GaMg4Sb in R-3m, no. 166
functional: PET-OMAD-S (machine-learned potential)
energy of formation: -0.2 eV/atom

ordered GaP0.5As0.5 in P3m1, no. 156, +3% [11-20]/[1-100] shear strain
functional: GFN1-xTB (tight binding)
energy relative to the unstrained cell: 2.260 meV/atom
shear stress: 1.051 GPa